Relaxed structures from a DFT study of a free-standing 1.83 nm thick (001) film of ZrSi2 (Cmcm); 10 atomic layers

They can include metastable forms, forms that only their symmetry keeps from distorting, and reference structures, such as a clean host or a free molecule. Many lattices were held, and may come from another functional.

A film (20 Si and 10 Zr atoms), relaxed in PBEsol:
30
Lattice="3.689 0 0 1.8445 7.4313 0 0 0 31.5" pbc="T T F"
Si 1.844 0.537 7.436
Zr 1.844 5.9 7.641
Si 3.689 3.792 7.66
Zr 3.689 1.529 9.312
Si 1.844 3.714 9.31
Si 3.689 6.645 9.393
Si 1.844 0.814 11.174
Si 3.689 3.717 11.184
Zr 1.844 5.872 11.217
Zr 3.689 1.566 13.02
Si 1.844 3.712 13
Si 3.689 6.672 13.015
Si 1.844 0.794 14.844
Si 3.689 3.725 14.84
Zr 1.844 5.869 14.837
Zr 3.689 1.563 16.663
Si 1.844 3.707 16.66
Si 3.689 6.637 16.656
Si 1.844 0.759 18.485
Si 3.689 3.72 18.5
Zr 1.844 5.866 18.48
Zr 3.689 1.56 20.283
Si 1.844 3.715 20.316
Si 3.689 6.617 20.326
Si 1.844 0.786 22.107
Si 3.689 3.717 22.19
Zr 1.844 5.902 22.188
Si 1.844 3.64 23.84
Zr 3.689 1.531 23.859
Si 3.689 6.894 24.064

A film (20 Si and 10 Zr atoms), relaxed in r2SCAN:
30
Lattice="3.689 0 0 1.8445 7.4313 0 0 0 31.5" pbc="T T F"
Si 1.844 0.518 7.375
Si 3.689 3.781 7.614
Zr 1.844 5.887 7.581
Zr 3.689 1.527 9.266
Si 1.844 3.709 9.259
Si 3.689 6.665 9.343
Si 1.844 0.778 11.146
Si 3.689 3.708 11.161
Zr 1.844 5.86 11.181
Zr 3.689 1.566 13
Si 1.844 3.707 12.98
Si 3.689 6.68 12.996
Si 1.844 0.766 14.835
Si 3.689 3.721 14.837
Zr 1.844 5.859 14.832
Zr 3.689 1.572 16.668
Si 1.844 3.711 16.663
Si 3.689 6.665 16.665
Si 1.844 0.751 18.504
Si 3.689 3.725 18.52
Zr 1.844 5.866 18.5
Zr 3.689 1.572 20.319
Si 1.844 3.724 20.339
Si 3.689 6.653 20.354
Si 1.844 0.767 22.157
Si 3.689 3.722 22.241
Zr 1.844 5.904 22.234
Zr 3.689 1.544 23.919
Si 1.844 3.65 23.886
Si 3.689 6.913 24.125
